Formula & Symmetry & Theory & Result \\
\hline
LaYSi & P4/nmm & r²SCAN & plasma frequency 2.34 eV; rms Fermi velocity 3.37 ×10⁵ m/s; resistivity times mean free path 32.2 ×10⁻¹⁶ Ω m²; lowest plasma frequency 2.30 eV; highest plasma frequency 2.43 eV; resistivity times mean free path along best axis 29.7 ×10⁻¹⁶ Ω m² \\
Rh$_{3}$Sn$_{2}$ & P-3m1 & r²SCAN & plasma frequency 4.24 eV; rms Fermi velocity 6.36 ×10⁵ m/s; resistivity times mean free path 20.5 ×10⁻¹⁶ Ω m²; lowest plasma frequency 3.33 eV; highest plasma frequency 4.63 eV; resistivity times mean free path along best axis 17.7 ×10⁻¹⁶ Ω m² \\
MnFeSb & F-43m & r²SCAN & plasma frequency 4.09 eV; rms Fermi velocity 5.27 ×10⁵ m/s; resistivity times mean free path 15.9 ×10⁻¹⁶ Ω m²; spin polarisation of current 100 % \\
Y3Zn2 & P4/mbm & r²SCAN & plasma frequency 2.27 eV; rms Fermi velocity 3.41 ×10⁵ m/s; resistivity times mean free path 33.8 ×10⁻¹⁶ Ω m²; lowest plasma frequency 1.63 eV; highest plasma frequency 3.19 eV; resistivity times mean free path along best axis 18.4 ×10⁻¹⁶ Ω m² \\
NbIr$_{4}$Al$_{5}$ & P4/mmm & r²SCAN & plasma frequency 4.14 eV; rms Fermi velocity 7.05 ×10⁵ m/s; resistivity times mean free path 21.8 ×10⁻¹⁶ Ω m²; lowest plasma frequency 3.95 eV; highest plasma frequency 4.24 eV; resistivity times mean free path along best axis 20.4 ×10⁻¹⁶ Ω m² \\
Zn$_{5}$GaAl$_{6}$ & P2/m & r²SCAN & plasma frequency 10.42 eV; rms Fermi velocity 14.3 ×10⁵ m/s; resistivity times mean free path 6.90 ×10⁻¹⁶ Ω m²; lowest plasma frequency 10.08 eV; highest plasma frequency 10.71 eV; resistivity times mean free path along best axis 6.67 ×10⁻¹⁶ Ω m² \\
V2MnFe & P4/mmm & r²SCAN & plasma frequency 4.82 eV; rms Fermi velocity 5.47 ×10⁵ m/s; resistivity times mean free path 12.1 ×10⁻¹⁶ Ω m²; lowest plasma frequency 4.79 eV; highest plasma frequency 4.88 eV; resistivity times mean free path along best axis 11.7 ×10⁻¹⁶ Ω m² \\
Mg$_{8}$Pd$_{2}$In$_{3}$ & Cmmm & r²SCAN & plasma frequency 5.12 eV; rms Fermi velocity 8.09 ×10⁵ m/s; resistivity times mean free path 16.1 ×10⁻¹⁶ Ω m²; lowest plasma frequency 3.85 eV; highest plasma frequency 5.71 eV; resistivity times mean free path along best axis 13.4 ×10⁻¹⁶ Ω m² \\
ZrTa2C2 & Immm & r²SCAN & plasma frequency 4.39 eV; rms Fermi velocity 5.91 ×10⁵ m/s; resistivity times mean free path 15.8 ×10⁻¹⁶ Ω m²; lowest plasma frequency 3.10 eV; highest plasma frequency 5.23 eV; resistivity times mean free path along best axis 12.4 ×10⁻¹⁶ Ω m² \\
Mg$_{2}$Ni$_{3}$Zn & P6$_{3}$/mmc & r²SCAN & plasma frequency 4.18 eV; rms Fermi velocity 3.57 ×10⁵ m/s; resistivity times mean free path 10.7 ×10⁻¹⁶ Ω m²; lowest plasma frequency 3.65 eV; highest plasma frequency 5.07 eV; resistivity times mean free path along best axis 7.60 ×10⁻¹⁶ Ω m² \\
HfCuGe & P63/mmc & r²SCAN & plasma frequency 4.32 eV; rms Fermi velocity 5.96 ×10⁵ m/s; resistivity times mean free path 15.9 ×10⁻¹⁶ Ω m²; lowest plasma frequency 3.59 eV; highest plasma frequency 5.49 eV; resistivity times mean free path along best axis 10.4 ×10⁻¹⁶ Ω m² \\
Zr6NiZn2 & P-62m & r²SCAN & plasma frequency 3.20 eV; rms Fermi velocity 2.98 ×10⁵ m/s; resistivity times mean free path 15.8 ×10⁻¹⁶ Ω m²; lowest plasma frequency 2.11 eV; highest plasma frequency 4.67 eV; resistivity times mean free path along best axis 8.42 ×10⁻¹⁶ Ω m² \\
ScPdAl2 & Cmcm & r²SCAN & plasma frequency 3.96 eV; rms Fermi velocity 4.99 ×10⁵ m/s; resistivity times mean free path 16.9 ×10⁻¹⁶ Ω m²; lowest plasma frequency 3.12 eV; highest plasma frequency 4.63 eV; resistivity times mean free path along best axis 12.9 ×10⁻¹⁶ Ω m² \\
SrEuAg2S2F2 & P4mm & r²SCAN & plasma frequency 0.86 eV; rms Fermi velocity 1.33 ×10⁵ m/s; resistivity times mean free path 193 ×10⁻¹⁶ Ω m²; lowest plasma frequency 0.65 eV; highest plasma frequency 0.94 eV; resistivity times mean free path along best axis 157 ×10⁻¹⁶ Ω m² \\
Ta3P & P42/n & r²SCAN & plasma frequency 2.22 eV; rms Fermi velocity 2.45 ×10⁵ m/s; resistivity times mean free path 26.5 ×10⁻¹⁶ Ω m²; lowest plasma frequency 2.17 eV; highest plasma frequency 2.32 eV; resistivity times mean free path along best axis 26.0 ×10⁻¹⁶ Ω m² \\
Ti$_{5}$CrRu$_{4}$ & P4/mmm & r²SCAN & plasma frequency 4.09 eV; rms Fermi velocity 4.48 ×10⁵ m/s; resistivity times mean free path 15.9 ×10⁻¹⁶ Ω m²; lowest plasma frequency 3.29 eV; highest plasma frequency 4.44 eV; resistivity times mean free path along best axis 13.1 ×10⁻¹⁶ Ω m² \\
Pd$_{2}$Al$_{5}$ & C2/c & r²SCAN & plasma frequency 4.44 eV; rms Fermi velocity 7.55 ×10⁵ m/s; resistivity times mean free path 20.4 ×10⁻¹⁶ Ω m²; lowest plasma frequency 3.84 eV; highest plasma frequency 4.82 eV; resistivity times mean free path along best axis 17.9 ×10⁻¹⁶ Ω m² \\
ZnGaAl2 & P63/mmc & r²SCAN & plasma frequency 9.91 eV; rms Fermi velocity 13.7 ×10⁵ m/s; resistivity times mean free path 7.33 ×10⁻¹⁶ Ω m²; lowest plasma frequency 9.32 eV; highest plasma frequency 10.98 eV; resistivity times mean free path along best axis 6.66 ×10⁻¹⁶ Ω m² \\
InSn3 & Immm & r²SCAN & plasma frequency 8.60 eV; rms Fermi velocity 13.3 ×10⁵ m/s; resistivity times mean free path 9.26 ×10⁻¹⁶ Ω m²; lowest plasma frequency 8.10 eV; highest plasma frequency 8.86 eV; resistivity times mean free path along best axis 8.80 ×10⁻¹⁶ Ω m² \\
Ca$_{3}$Ir$_{2}$Si$_{3}$ & Pnma & r²SCAN & plasma frequency 1.78 eV; rms Fermi velocity 2.15 ×10⁵ m/s; resistivity times mean free path 36.4 ×10⁻¹⁶ Ω m²; lowest plasma frequency 1.41 eV; highest plasma frequency 2.20 eV; resistivity times mean free path along best axis 27.0 ×10⁻¹⁶ Ω m² \\
Fe$_{5}$Ge & Cmmm & r²SCAN & plasma frequency 5.10 eV; rms Fermi velocity 4.74 ×10⁵ m/s; resistivity times mean free path 11.2 ×10⁻¹⁶ Ω m²; lowest plasma frequency 4.99 eV; highest plasma frequency 5.18 eV; resistivity times mean free path along best axis 10.5 ×10⁻¹⁶ Ω m² \\
HoGa2 & P6/mmm & r²SCAN & plasma frequency 4.97 eV; rms Fermi velocity 7.36 ×10⁵ m/s; resistivity times mean free path 15.2 ×10⁻¹⁶ Ω m²; lowest plasma frequency 4.35 eV; highest plasma frequency 5.25 eV; resistivity times mean free path along best axis 14.0 ×10⁻¹⁶ Ω m² \\
Y$_{3}$RhPd$_{2}$In$_{3}$ & P-62m & r²SCAN & plasma frequency 3.76 eV; rms Fermi velocity 3.78 ×10⁵ m/s; resistivity times mean free path 15.4 ×10⁻¹⁶ Ω m²; lowest plasma frequency 3.58 eV; highest plasma frequency 4.09 eV; resistivity times mean free path along best axis 11.6 ×10⁻¹⁶ Ω m² \\
Na$_{3}$Zn$_{2}$O$_{4}$ & Pnnm & r²SCAN & plasma frequency 1.68 eV; rms Fermi velocity 1.88 ×10⁵ m/s; resistivity times mean free path 34.5 ×10⁻¹⁶ Ω m²; lowest plasma frequency 0.44 eV; highest plasma frequency 2.67 eV; resistivity times mean free path along best axis 14.2 ×10⁻¹⁶ Ω m² \\